{"formula": "TaWTe4", "sg": "Pmn21", "xc": "r²SCAN+rVV10", "Ta 5d partial density of states at the Fermi level per eV per Ta atom": 0.59, "W 5d partial density of states at the Fermi level per eV per W atom": 0.57, "Te 5s partial density of states at the Fermi level per eV per Te atom": 0.011, "Te 5p partial density of states at the Fermi level per eV per Te atom": 0.25}
{"formula": "BaAu5", "sg": "P6/mmm", "xc": "r2SCAN", "colour parameter L*": 79, "redness (a*)": 7, "CIE 1976 b* coordinate": 12, "C* (CIELAB color)": 14}
{"formula": "Sr2(OH)2IBr", "sg": "Cm, No. 8", "xc": "r2SCAN", "average atomic basin volume of strontium from Bader analysis [Å³]": 19.1, "average atomic basin volume of oxygen from Bader analysis [Å³]": 18.9, "average atomic basin volume of hydrogen from Bader analysis [Å³]": 3.4, "average atomic basin volume of iodine from Bader analysis [Å³]": 51.3, "average atomic basin volume of bromine from Bader analysis [Å³]": 44.8}
{"formula": "Rb2Ag2PaSe4", "sg": "C2/m, No. 12", "xc": "r²SCAN+rVV10", "average atomic basin volume of rubidium from Bader analysis [Å³]": 27.8, "average atomic basin volume of silver from Bader analysis [Å³]": 20.3, "average atomic basin volume of protactinium from Bader analysis [Å³]": 21.3, "average atomic basin volume of selenium from Bader analysis [Å³]": 33.9}
{"formula": "CaRhPd", "sg": "Imma", "xc": "r2SCAN", "ħω_p [eV]": 4.34, "square root of the mean-square Fermi velocity [×10⁵ m/s]": 4.75, "resistivity–mean free path product (ρλ) [×10⁻¹⁶ Ω m²]": 14.0, "minimum unscreened plasma frequency [eV]": 3.71, "ωp,max [eV]": 5.22, "product of resistivity and electron mean free path along the most favourable axis [×10⁻¹⁶ Ω m²]": 10.5}
{"formula": "MgHgS2", "sg": "P-4m2, No. 115", "xc": "r²SCAN shifted to the HSE06 gap", "ordinary-ray index of refraction at a wavelength of 589 nm": 2.68, "index of refraction for c-polarized light (589 nm)": 2.53}
{"formula": "Ca2TiO4", "sg": "I4/mmm, No. 139", "xc": "HSE06", "calculated Eg (direct) [eV]": 3.76, "calculated Eg (with SOC) [eV]": 3.44}
{"formula": "Pt5Cu2In", "sg": "Pbam, No. 55", "xc": "r2SCAN", "volume-normalised absorption cross-section of a small spherical particle in water over 400–700 nm [μm²/μm³]": 16, "volume-normalised absorption cross-section of a small spherical particle in water over 700–1350 nm [μm²/μm³]": 3.4}
{"formula": "HfNb2As", "sg": "Cmcm, No. 63", "xc": "r2SCAN", "N(EF) with SOC [per eV per atom]": 0.44}
{"formula": "BaAu2S2", "sg": "I41/amd, No. 141", "xc": "r²SCAN+rVV10", "hole effective mass in the ab plane [m₀]": 0.59, "hole effective mass along the c axis [m₀]": 2.6}
{"formula": "KNaSmNbO5", "sg": "P4/nmm", "xc": "r2SCAN", "Bader partial charge averaged over K sites [e]": 0.85, "Bader partial charge averaged over Na sites [e]": 0.87, "Bader partial charge averaged over Sm sites [e]": 2.24, "Bader partial charge averaged over Nb sites [e]": 2.71, "Bader partial charge averaged over O sites [e]": -1.33}
{"formula": "InAlS3", "sg": "Cmc21", "xc": "HSE06", "calculated Eg (direct) [eV]": 3.11, "calculated Eg (with SOC) [eV]": 3.01}